Computed values

When Ir [Fm-3m] (sheared along [11-2] on (111), cell otherwise free to relax) is calculated with PBEsol (remark: the same calculation in r2SCAN missed its lab check; in r2SCAN an instability sets in before the peak), the theoretical shear strength at the first true-stress peak is 20.7 GPa. We ran PBEsol on SrTiO3 [Pm-3m] (cubic perovskite structure, in shear on (001) along [110], other stresses relaxed) (remark: the same calculation in r2SCAN missed its lab check; in r2SCAN the structure is unstable, or nearly so, even before it's strained; earlier instabilities weren't tested) and found that its theoretical shear strength at the first true-stress peak is 31.7 GPa. We ran PBEsol on Al2O3 [R-3c] (corundum-type, under pure shear stress along [1-100] on (11-20)) (remark: the same calculation in r2SCAN missed its lab check; in r2SCAN an instability sets in before the peak) and found that its theoretical shear strength at the first true-stress peak is 19.4 GPa. When CoSi2 [Fm-3m] (C1 fluorite lattice, fully relaxed shear along [110] on the (001) plane) is calculated with RPBE (remark: the same calculation in r2SCAN missed its lab check; in r2SCAN an instability sets in before the peak), the theoretical shear strength at the first true-stress peak is 22.7 GPa. When GaAs [F-43m] (in shear on (111) along [-1-12], other stresses relaxed) is calculated with RPBE (remark: the same calculation in r2SCAN missed its lab check), the theoretical shear strength at the first true-stress peak is 8.13 GPa. When an ordered alloy with Mg on 1 of 16 Ge sites in Ge [Fd-3m] (neutral Ge15Mg cell of symmetry F-43m, in shear on (111) along [11-2], other stresses relaxed) is calculated with RPBE (remark: not checked against measurements; earlier instabilities weren't tested), the theoretical shear strength at the first true-stress peak is 3.66 GPa, the engineering shear strain γm corresponding to the stress maximum is 24.5 % and the Δτ_ideal/τ_ideal(pure host) is -25.9 %. When ZnO [P63mc] (wurtzite, (10-10)[0001] shear, all other stress components relaxed) is calculated with HSE06 on r2SCAN geometries (remark: the same calculation in r2SCAN missed its lab check; in r2SCAN an instability sets in before the peak), the theoretical strength in shear τth (estimated at the strain of the r²SCAN stress peak) is 13.4 GPa. When an ordered alloy with O on 1 of 16 Si sites in Si [Fd-3m] (neutral orthorhombic Imm2 Si15O under [11-2] shear loading on (111), otherwise stress-free) is calculated with RPBE (remark: not checked against measurements; the cell distorts with no load, and only one orientation of that was followed; earlier instabilities weren't tested), the theoretical shear strength at the first true-stress peak is 6.47 GPa, the engineering shear strain γm corresponding to the stress maximum is 28 % and the Δτ_ideal/τ_ideal(pure host) is -17.1 %. We ran r²SCAN on Nb [Im-3m] (in shear on (112) along [-1-11], other stresses relaxed) (remark: this method missed its lab check; the structure may change to another form before the highest stress) and found that its theoretical shear strength at the first true-stress peak is 6.12 GPa and its ideal-strength-to-shear-modulus ratio is 0.253. When AlN [P63mc] (wurtzite, (0001)[1-100] shear at a fixed hydrostatic pressure of 4 GPa, other stress components relaxed, stress and strain relative to the hydrostatic state) is calculated with PBEsol (remark: not checked against measurements), the theoretical shear strength at the first true-stress peak is 18.2 GPa and the engineering shear strain γm corresponding to the stress maximum is 28 %. When RuAl [Pm-3m] (sheared along [-1-11] on (112), cell otherwise free to relax) is calculated with r²SCAN (remark: this method missed its lab check; in r2SCAN an instability sets in before the peak), the theoretical shear strength at the first true-stress peak is 18.0 GPa and the ideal-strength-to-shear-modulus ratio is 0.175. We ran r²SCAN on ZrB2 [P6/mmm] (AlB2-type structure, in shear on (11-22) along [11-2-3], other stresses relaxed) (remark: this method missed its lab check; in r2SCAN an instability sets in before the peak) and found that its theoretical shear strength at the first true-stress peak is 46.5 GPa and its ideal-strength-to-shear-modulus ratio is 0.248.